{"formula": "a regular Si-O bond near the interface of amorphous La2O3 on amorphous SiO2", "case": "2.7 Å into the amorphous SiO2 from interface 1, total charge 0, reaction: Si-O + NH3 → Si-NH2 + H-O", "xc": "r2SCAN meta-GGA", "remark": "one path at one site in one model; not checked against measurements", "ETS − EIS [eV]": 2.65, "activation energy of the reverse reaction [eV]": 2.60, "reaction energy [eV]": 0.05}
{"formula": "ZnInGaO4 (IGZO)", "sg": "R3m", "case": "point defect Ir_Zn, ordered host, defect charge +3, defect density 1E20/cm³, carrier scattering of phonons omitted, direction-averaged", "xc": "PBEsol (partly with r²SCAN force constants) + T-matrix and Boltzmann transport", "remark": "the same calculation in r2SCAN missed its lab check on dopants that give free carriers; the real, disordered material conducts heat much less well", "lattice thermal conductivity at 300 K with defect scattering from the mass difference only [W/(m K)]": 17.5}
{"formula": "MgAl2O4 spinel", "sg": "Fd-3m", "case": "Cd on Al's site", "xc": "HSE06 hybrid DFT", "nearest-neighbour distance dNN of Cd (neighbour: O), charge +1 [Å]": 2.10, "Δr(Cd) from the lattice site, q = +1 [Å]": 0.00, "nearest-neighbour distance dNN of Cd (neighbour: O), charge 0 [Å]": 2.12, "Δr(Cd) from the lattice site, q = 0 [Å]": 0.00, "nearest-neighbour distance dNN of Cd (neighbour: O), charge -1 [Å]": 2.19, "Δr(Cd) from the lattice site, q = -1 [Å]": 0.00}
{"formula": "the reaction MoO2I2* → MoO2I* + I* on Si-terminated Mo5Si3(110)", "xc": "rev-vdW-DF2", "remark": "this method puts whole depositions too far uphill", "reaction energy for separately adsorbed reactants and products [eV]": -0.78}
{"formula": "alpha-quartz silicon(IV) oxide", "sg": "P3_221", "case": "Hf_Si-Va_O associate, charge +2, atom: Hf with 6 O at 1.88 to 2.59 Å, part of the defect", "xc": "HSE06 ΔSCF on r²SCAN geometries", "remark": "such values missed their lab check, which had only other elements; an unsure alignment; the frozen core may make Hf's shifts 10 to 20% too large", "Hf 4f XPS chemical shift vs. Hf on the Si site (q = 0) [eV]": 2.08}
{"formula": "Si (elemental silicon)", "sg": "Fd-3m", "case": "Si-site Ga at a perfect (undissociated) screw dislocation, Burgers vector 1/2⟨110⟩, line along ⟨110⟩, core structure: glide set, reconstructed with a double period, one defect per 15.4 Å of line", "xc": "HSE06 on r²SCAN geometries", "remark": "the same calculation in r2SCAN missed its lab check", "segregation energy to the dislocation for charge state -1, sign chosen so that positive means attraction [eV]": 0.27}
{"formula": "monoclinic hafnium(IV) oxide", "sg": "P2_1/c", "case": "Al_Hf-Nb_Hf associate, charge +1, spin 1/2, about C1 symmetry, nucleus: Hf with 7 O at 2.03 to 2.32 Å, 2.32 Å from the atom with the most spin", "xc": "HSE06 hybrid DFT", "remark": "a lower, rearranged state exists; the isotropic part lacks core polarization", "smallest-magnitude principal value of the ¹⁷⁷Hf hyperfine tensor [MHz]": -12.9, "¹⁷⁷Hf A-tensor eigenvalue of intermediate magnitude [MHz]": -13.4, "largest-magnitude principal value of the ¹⁷⁷Hf hyperfine tensor [MHz]": -15.4}
{"formula": "zinc-blende-type AlN alloyed with Ga and La at cation fractions of 8.33% and 8.33%, respectively", "case": "zero pressure, one Al40Ga4La4N48 SQS", "xc": "HSE06 on r²SCAN+rVV10 geometries", "remark": "not checked against measurements", "valence band top measured from that of the wurtzite phase, using anion alignment [eV]": -0.34, "lowest unoccupied level relative to that of the wurtzite phase, aligned at the anions [eV]": -0.22}
{"formula": "NbSi2", "sg": "P6222", "case": "Co migration by the interstitial mechanism", "xc": "optB86b-vdW on r²SCAN geometries", "magnetic moment of Co at the transition state [μB]": 0}
{"formula": "amorphous In-Zn oxide (In:Zn = 2:1)", "case": "O atom (neighbours Zn at 2.08 Å (which has 5 O), In at 2.15 Å (6 O), In at 2.20 Å (5 O), In at 2.40 Å (5 O), In at 2.42 Å (6 O)), defect-free, quenched sample 5, 1 eV broadening, energy scale calibrated to ZnO's measured peak", "xc": "r²SCAN with a full core hole", "remark": "such values missed their lab check; a learned potential made the glass", "photon energy at which the O K-edge absorption cross section first reaches 0.25 Mb [eV]": 531.63, "E_centroid (O K-edge XAS, 528–548 eV) [eV]": 538.05, "O K-edge XANES peak energy (peak 1 of 3) [eV]": 533.1, "O K-edge XAS peak position (peak 2 of 3) [eV]": 534.6, "energy position of peak 3 of 3 in the O K-edge absorption spectrum [eV]": 538.9}
{"formula": "gaseous SiH2(OEt)2", "case": "name: diethoxysilane", "xc": "G0W0@ωB97X-D3(BJ)//ωB97X-D3(BJ)", "electron binding energy of occupied level 13, numbered downward from the highest with degenerate levels taken together [eV]": 16.8, "electron binding energy of occupied level 14, numbered downward from the highest with degenerate levels taken together [eV]": 18.3}
{"formula": "third intermediate in the aqueous cleavage of the Si-H bond of SiF3-H by NH2O⁻", "case": "3 further explicit waters, etchant at 1 mol/L, associative path; at this point: adduct", "xc": "B3LYP-D4/C-PCM", "r(Si–H_leaving) [Å]": 1.504}
{"formula": "wurtzite gallium mononitride", "case": "Fe_Ga-Ge_Ga associate, charge +1, spin 5/2, about Cs symmetry, nucleus: Fe with 4 N at 1.95 to 2.01 Å, part of the defect and with the most spin", "xc": "r²SCAN on HSE06 geometries", "Voronoi spin population of the atom [electrons]": 3.996}
{"formula": "the gas-phase ligand exchange Pt(CH3)2(cod) + TiCl4 → Pt(CH3)(cod)Cl + Ti(CH3)Cl3", "case": "cod: 1,5-cyclooctadiene", "xc": "PW6B95-D3(BJ)//ωB97X-D3(BJ)", "remark": "not checked against measurements", "enthalpy of activation at 298 K (singlet pathway, from separated reactants) [kJ mol⁻¹]": 47.4}
{"formula": "pristine (110) surface of rutile GeO2", "case": "ordered monolayer of the carboxylic acid C11H5F17O2 (R-COOH → RCOO* + H*, R = 1H,1H,2H,2H-perfluorodecyl, H* on a surface anion)", "xc": "optB88-vdW on rev-vdW-DF2 geometries", "remark": "this kind of calculation missed its lab check; sensitive to the slab's thickness", "energetically most favorable coverage on a per-molecule basis (out of 2.24, 2.8 and 3.74) [molecules/nm²]": 2.80}
{"formula": "Cu (copper)", "sg": "Fm-3m", "case": "random distribution of Nb on the Cu sublattice, 2.9 defects per 100 lattice sites", "xc": "r²SCAN on PBEsol geometries", "g(EF), electronic density of states per atom at the Fermi level [states/(eV atom)]": 0.33}
{"formula": "amorphous GaZnO_x (Ga/Zn = 2/1)", "case": "O atom (bonded to 3 Ga; 3.22 Å from the defect) at an O vacancy with one H 3.5 Å away (charge -1; as H on metal; the missing O was bonded to 2 Ga and 1 Zn; the metals nearest to the vacant site are Ga at 1.3 Å, Ga at 1.8 Å, Zn at 2.1 Å, Ga at 3.2 Å and Ga at 3.5 Å)", "xc": "r2SCAN meta-GGA", "remark": "not checked against measurements; a learned potential made the glass; metals trap two of the electrons; without the cell's charged background, about 0.2 eV higher per unit of positive charge; with the core hole its sign may differ", "O 1s XPS binding energy shift (initial-state approximation) referenced to the mean of all O sites in the defect-free film [eV]": -0.66, "initial-state O 1s core-level shift (CLS) from the same atom's binding energy in the pristine structure [eV]": -0.29}
{"formula": "rearranged form of fluorinated α-Al2O3(1-102), with terminal F and bridging F, after replacing 4.9 O per nm² by 2 F each", "case": "reaction O(surface) + 2 HF(g) → 2 F(surface) + H2O(g), periodic surface cell, 1.22 nm² in area", "xc": "HSE06//r²SCAN+rVV10", "remark": "not checked against measurements; a rebuilt layer, which a real surface needn't reach", "coverage-averaged reaction energy, 0 → this coverage [eV]": -1.43, "mean energy change of the reaction on going from 3.3 nm⁻² to this coverage [eV]": -1.29}
{"formula": "solid Cr(C10H21O)3O (C10H21O has SMILES CC(C)(C)C(C)([O-])C(C)(C)C)", "case": "molecular crystal, SG C2/c, 4 f.u./primitive cell", "xc": "rev-vdW-DF2", "remark": "this method missed its lab check on differences between like compounds; this functional's sublimation energies depend on the pseudopotentials", "ΔE_sub (static, no vibrations) [kJ mol⁻¹]": 162.0, "estimated sublimation enthalpy ΔH_sub at 298 K (static ΔE_sub − 2RT) [kJ mol⁻¹]": 157.0, "energy required to separate the crystal into isolated molecules frozen at their crystal geometry [kJ mol⁻¹]": 167.2, "energy change on relaxing an isolated molecule from its crystal geometry [kJ mol⁻¹]": -5.2}
{"formula": "N2O* → NO* + N* on Mo(110) precovered with 10.7 CO/nm²", "case": "slab area 1.12 × 10⁻¹⁴ cm² per cell", "xc": "rev-vdW-DF2", "remark": "the barrier may be too high, as the path starts above the reactants' lowest state", "breaking N–N bond length in the transition state [Å]": 1.55, "absolute value of the transition-state imaginary frequency, frozen slab [cm-1]": 142, "net Bader charge of the adsorbate at the transition state [e]": -1.10, "ZPE correction to Ea,fwd [eV]": -0.02}
{"formula": "β-trisilicon tetranitride", "case": "Hf_Si-O_N associate, charge +1, on the N site with 3 Si at 1.73 Å, atom: N with 2 Si at 1.70 to 1.71 Å and 1 Hf at 1.97 Å, 2.0 Å from the defect", "xc": "HSE06 ΔSCF on r²SCAN geometries", "remark": "such values missed their lab check", "N 1s core-level shift relative to the same site in the perfect crystal [eV]": -0.21, "N 1s XPS chemical shift vs. the mean of all nitrogen sites in the defect-free crystal [eV]": -0.11}
{"formula": "(100) slab of the tetragonal P42/nmc polymorph of Hf0.5Zr0.5O2 between short-circuited Pt(110) capacitor plates", "case": "8 cation planes thick, ordered alloy, clamped to the polar phase's lattice, pseudocubic indices, fourfold axis in the plane along the polar phase's long axis, fcc Pt strained to fit the film, abrupt single-domain model", "xc": "r²SCAN+rVV10", "remark": "the same calculation in HSE06 missed its lab check; the electrode is strained by up to 5.7%; an electrode reconstructed", "n-type Schottky barrier height ΦBn (mean of the two interfaces) [eV]": 2.20, "average p-type Schottky barrier height of the two interfaces [eV]": 2.56}
{"formula": "amorphous In-Ga-Zn oxide (In:Ga:Zn = 1:3:2)", "case": "Ga atom (bonded to 4 O; 3.78 Å from the defect) at interstitial H (charge +1; as a hydroxyl; nearest metals Ga at 2.3 Å, Zn at 2.4 Å, Zn at 2.4 Å, Ga at 2.7 Å and Zn at 2.7 Å)", "xc": "LAK on r²SCAN geometries", "remark": "such values missed their lab check; a learned potential made the glass", "⁷¹Ga quadrupole coupling C_Q (eQV_zz/h) [MHz]": 13.1}
{"formula": "zircon-type hafnium(IV) silicate", "case": "point defect Fe_Hf, charge +1, spin 7/2, about C1 symmetry, nucleus: Fe with 6 O at 1.98 to 2.18 Å, part of the defect and with the most spin", "xc": "HSE06 hybrid DFT", "Voronoi spin population of the atom [electrons]": 4.340, "s-orbital spin population in the atom's PAW sphere [electrons]": 0.011, "p-orbital spin population in the atom's PAW sphere [electrons]": 0.016, "d-projected spin magnetization within the atom's PAW sphere [electrons]": 4.271}